t-ZrO2 (P42/nmc) co-doped on the anion sublattice with 1.56% N and 1.56% Cl, stress-free, Zr32O62NCl cell by r²SCAN (remark: not checked against measurements) → shortest edge of the pseudocubic cell 5.124 Å, middle edge of the pseudocubic cell 5.130 Å, longest edge of the pseudocubic cell 5.272 Å
ZrO2 in the tetragonal P42/nmc structure with Nd replacing 6.25% of the cations, charge-balanced by vacancies on 1.56% of the O sites, clamped to the polar phase's (111) plane at -2% biaxial strain, in its own lowest orientation, one quasi-random Zr30Nd2O63 cell by r²SCAN (remark: not checked against measurements) → shortest edge of the pseudocubic cell 5.104 Å, middle edge of the pseudocubic cell 5.140 Å, longest edge of the pseudocubic cell 5.207 Å
Hf0.5Zr0.5O2:Sn (Pca2₁, Sn on 6.25% of cation sites), clamped to the polar phase's (111) plane at -2% biaxial strain, in its own lowest orientation, one quasi-random Hf15Zr15Sn2O64 cell by DFT-LDA (remark: not checked against measurements) → shortest edge of the pseudocubic cell 4.965 Å, middle edge of the pseudocubic cell 4.977 Å, longest edge of the pseudocubic cell 5.155 Å
cation–anion co-doped tetragonal HfO2 (P42/nmc) with La on 6.25% of cation sites and H on 3.12% of anion sites, stress-free, one quasi-random Hf30La2O62H2 cell by r²SCAN (remark: not checked against measurements; the tetragonal cell is distorted, and is tetragonal only on average) → shortest edge of the pseudocubic cell 5.097 Å, middle edge of the pseudocubic cell 5.115 Å, longest edge of the pseudocubic cell 5.213 Å
polar Pca2₁ phase of Hf0.5Zr0.5O2 with 12.5 cat.% La and compensating vacancies on 3.12% of O sites, clamped to the polar phase's (111) plane at +2% biaxial strain, in its own lowest orientation, one quasi-random Hf14Zr14La4O62 cell by r²SCAN+rVV10 (remark: not checked against measurements; the best-oriented polar phase is strongly distorted) → shortest edge of the pseudocubic cell 5.156 Å, middle edge of the pseudocubic cell 5.198 Å, longest edge of the pseudocubic cell 5.320 Å
antipolar orthorhombic (Pbca) ZrO2 with Se on 6.25% of the anion sites, stress-free, Zr32O60Se4 cell by r²SCAN+rVV10 (remark: not checked against measurements) → shortest edge of the pseudocubic cell 5.113 Å, middle edge of the pseudocubic cell 5.157 Å, longest edge of the pseudocubic cell 5.359 Å
polar Pca2₁ phase of HfO2 with 6.25 cat.% Nd and compensating vacancies on 1.56% of O sites, clamped to the polar phase's (001) plane at 0% biaxial strain, in its own lowest orientation, one quasi-random Hf30Nd2O63 cell by GGA-PBEsol (remark: not checked against measurements) → shortest edge of the pseudocubic cell 5.041 Å, middle edge of the pseudocubic cell 5.081 Å, longest edge of the pseudocubic cell 5.254 Å
polar orthorhombic (Pca21) ZrO2 with Lu on 6.25% of the cation sites and compensating vacancies on 1.56% of the O sites, clamped to the polar phase's (001) plane at +2% biaxial strain, in its own lowest orientation, one quasi-random Zr30Lu2O63 cell by GGA-PBEsol (remark: not checked against measurements) → shortest edge of the pseudocubic cell 4.999 Å, middle edge of the pseudocubic cell 5.162 Å, longest edge of the pseudocubic cell 5.366 Å